Computed values

## low quartz (silicon dioxide), Nb incorporated on the Si sublattice, charge 0, spin 1/2, about C2 symmetry, nucleus: O with 2 Si at 1.61 Å, 4.26 Å from the atom with the most spin, mean of 2 alike
DD-PBE0 on HSE06 geometries results
¹⁷O Fermi contact term: -0.34 MHz
b(¹⁷O) in A∥ = a + 2b: -0.14 MHz
nuclear quadrupole coupling constant of ¹⁷O: -5.13 MHz
N↑ − N↓ in the atom's Voronoi cell: 0.000 electrons

## rutile titania [#136], Fe incorporated on the Ti sublattice, charge -2, spin 2, about D2h symmetry, nucleus: O with 2 Ti at 1.86 Å and 1 Fe at 2.10 Å, 2.1 Å from the atom with the most spin, mean of 4 alike
r2SCAN on HSE06 geometries results
remark: in a test radical the isotropic part was over 25% off the all-electron value
¹⁷O Fermi contact term: -10.4 MHz
b(¹⁷O) in A∥ = a + 2b: -1.63 MHz

## disilicon dinitride oxide [#36], pair made of F incorporated on the O sublattice and a Si vacancy, charge -1, spin 1, about C1 symmetry, nucleus: O with 2 Si at 1.62 to 1.63 Å, 5.27 Å from the atom with the most spin
HSE06 hybrid DFT results
¹⁷O Fermi contact term: -1.82 MHz
b(¹⁷O) in A∥ = a + 2b: -1.16 MHz
nuclear quadrupole coupling constant of ¹⁷O: -5.32 MHz
EFG asymmetry parameter η: 0.09
N↑ − N↓ in the atom's Voronoi cell: 0.011 electrons
Ns↑ − Ns↓ in the atom's PAW sphere: 0.001 electrons

## wurtzite zinc(II) oxide [#186], oxygen–zinc divacancy, charge +2, spin 1, about Cs symmetry, nucleus: O with 4 Zn at 1.95 to 1.98 Å, 3.04 Å from the atom with the most spin, mean of 2 alike, the higher in isotropic coupling's size of 2 such
r2SCAN on HSE06 geometries results
remark: in a test radical the isotropic part was over 25% off the all-electron value
¹⁷O Fermi contact term: -2.57 MHz
b(¹⁷O) in A∥ = a + 2b: -3.84 MHz

## alpha-aluminum oxide [#167], Hf incorporated on the Al sublattice, charge 0, spin 1/2, about C3 symmetry, nucleus: O with 3 Al at 1.83 to 1.96 Å and 1 Hf at 2.03 Å, 2.03 Å from the atom with the most spin, mean of 3 alike
DD-PBE0 on HSE06 geometries results
¹⁷O Fermi contact term: 1.40 MHz
b(¹⁷O) in A∥ = a + 2b: -3.36 MHz
nuclear quadrupole coupling constant of ¹⁷O: 2.57 MHz
N↑ − N↓ in the atom's Voronoi cell: 0.044 electrons

## antiferrodistortive STO, Sr vacancy, charge -1, spin 1/2, about C1 symmetry, nucleus: O with 2 Ti at 2.08 to 2.09 Å and 2 Sr at 2.72 to 2.78 Å, with the most spin
DD-PBE0 on HSE06 geometries results
remark: this charge is never the stable one; some of the distortion may be the host's own
¹⁷O Fermi contact term: -39.2 MHz
b(¹⁷O) in A∥ = a + 2b: -116 MHz
nuclear quadrupole coupling constant of ¹⁷O: -13.5 MHz
N↑ − N↓ in the atom's Voronoi cell: 0.785 electrons

## bixbyite In2O3 [Ia-3], Mg on In's site, charge +1, spin 1, on the In site with 6 O at a mean 2.19 Å, about C1 symmetry, nucleus: O with 1 Mg at 2.20 Å and 2 In at 2.20 to 2.30 Å, with the most spin
DD-PBE0 on HSE06 geometries results
remark: a lower, rearranged state exists
¹⁷O Fermi contact term: -19.9 MHz
b(¹⁷O) in A∥ = a + 2b: -58.7 MHz
nuclear quadrupole coupling constant of ¹⁷O: -13.9 MHz
N↑ − N↓ in the atom's Voronoi cell: 0.790 electrons

## tetragonal germania, pair made of a Ge vacancy and a H interstitial, charge -2, spin 1/2, about Cs symmetry, nucleus: O with 2 Ge at 1.78 Å, 2.79 Å from the atom with the most spin, mean of 2 alike
DD-PBE0 on HSE06 geometries results
¹⁷O Fermi contact term: -6.10 MHz
b(¹⁷O) in A∥ = a + 2b: -3.03 MHz
N↑ − N↓ in the atom's Voronoi cell: 0.016 electrons